crystal	symmetry	system	theory	remark	result
K2SbNbO6	No. 6	under +4.5% shear between [100] and [010]	PBEsol	doubtful: it relaxed to a cell whose proportions differ from the given one's by over 8%	hole mass (harmonic mean over directions) 1.215 m_e; energy relative to the unstrained cell 7.998 meV/atom; shear stress 4.404 GPa
ordered Ta2.5Nb2.5Ge3	No. 8	-	PET-OMat-S (machine-learned potential)	-	formation energy -0.4 eV per atom
InF3 (indium fluoride)	No. 225	fixed BiF3 cell	PW91	-	density of states within about 0.2 eV of the Fermi level 0.049 states/eV per atom
Sr2FeTaO6	No. 123	uniaxial strain ε = +1% along [100]	MACE-MPA-0 (machine-learned potential)	-	energy relative to the unstrained cell 0.981 meV/atom; uniaxial stress, positive in tension 2.361 GPa